Calculated properties

## D1a MoNi4, -0.75% uniaxial deformation along [110]
SCAN+rVV10 results
mean density of states in a window of roughly ±0.2 eV centred on EF: 0.978 states/eV per atom